Computed values

r²SCAN gives PdPtGe (I-4m2) a volume of 16.5 A^3/atom.

r²SCAN+rVV10 gives AgSnSb (P3m1) a volume of 24.9 A^3/atom.